DFT results

r²SCAN+rVV10 with HSE06 band edges run on TaRu (101) [P4/mmm] deposited on Rb2P3 (011) [Fmmm] (remark: this method failed a lab check: a barrier's change between two metals on one substrate) finished: Schottky barrier to the conduction band = 1.12 eV, Schottky barrier to the valence band = 0.23 eV
r²SCAN+rVV10 with HSE06 band edges run on VB (010) [Cmcm] deposited on Cu2MgSiS4 (010) [Pmn2_1] (remark: this method failed a lab check: a barrier's change between two metals on one substrate) finished: Schottky barrier to the conduction band = 1.70 eV, Schottky barrier to the valence band = 1.41 eV
r²SCAN+rVV10 with HSE06 band edges run on P42/mnm TaO2(100) on Pnma Ca2SiO4(010) (remark: this method failed a lab check: a barrier's change between two metals on one substrate) finished: Schottky barrier to the conduction band = 1.76 eV, Schottky barrier to the valence band = 4.17 eV
r²SCAN+rVV10 with HSE06 band edges run on Co (0001) on bixbyite-type In2O3 (110) finished: Schottky barrier to the conduction band = -0.26 eV
r²SCAN+rVV10 with HSE06 band edges run on Ru (0001) on Sr-terminated SrSnO3 (010) finished: Schottky barrier to the conduction band = 0.52 eV
r²SCAN with HSE06 band edges run on RhSn2 on 4H-SiC(0001) (remark: this method failed its lab check) finished: Schottky barrier to the conduction band = 1.62 eV, Schottky barrier to the valence band = 1.51 eV
r²SCAN+rVV10 with HSE06 band edges run on MoSi2 (001) [I4/mmm] deposited on HfO2 (10-1) [P2_1/c] (remark: this method failed a lab check: a barrier's change between two metals on one substrate) finished: Schottky barrier to the conduction band = 1.71 eV, Schottky barrier to the valence band = 3.96 eV
r²SCAN with HSE06 band edges run on 6H-SiC (000-1) contacted by Ca (remark: this method failed its lab check) finished: Schottky barrier to the conduction band = 2.33 eV, Schottky barrier to the valence band = 0.58 eV
r²SCAN with HSE06 band edges run on MoSi2 on Si(110), with segregated S (remark: this method failed its lab check) finished: Schottky barrier to the conduction band = 0.36 eV, Schottky barrier to the valence band = 0.76 eV
r²SCAN+rVV10 with HSE06 band edges run on Fe (110) on SrO (001) finished: Schottky barrier to the conduction band = 1.89 eV
r²SCAN with hybrid band edges run on a-Y0.6Be0.4O1.11N0.12/4H-SiC (remark: a learned potential made the glass; this method failed a lab check: barrier for electrons) finished: conduction band discontinuity (Y0.6Be0.4O1.11N0.12 relative to 4H-SiC) = 0.402 eV
r²SCAN with HSE06 band edges run on CdTe (110) contacted by Ta2AlC (remark: this method failed its lab check) finished: Schottky barrier to the conduction band = -0.47 eV, Schottky barrier to the valence band = 1.71 eV
r²SCAN+rVV10 with HSE06 band edges run on Mo (111) [Im-3m] deposited on SrUO4 (01-12) [R-3m] (remark: this method failed a lab check: a barrier's change between two metals on one substrate) finished: Schottky barrier to the conduction band = 0.54 eV, Schottky barrier to the valence band = 2.83 eV
r²SCAN with HSE06 band edges run on β-Ga2O3 (001) contacted by V2B3 (remark: this method failed its lab check) finished: Schottky barrier to the conduction band = 0.22 eV, Schottky barrier to the valence band = 3.97 eV
r²SCAN+rVV10 with HSE06 band edges run on Co2Si (100) [Pnma] deposited on CaF2 (111) [Fm-3m] (remark: this method failed a lab check: a barrier's change between two metals on one substrate) finished: Schottky barrier to the conduction band = 3.20 eV, Schottky barrier to the valence band = 6.29 eV
r²SCAN+rVV10 with HSE06 band edges run on TiSb2 (110) [I4/mcm] deposited on BaTiO3 (100) [P4mm] (remark: this method failed a lab check: a barrier's change between two metals on one substrate) finished: Schottky barrier to the conduction band = 0.09 eV, Schottky barrier to the valence band = 3.20 eV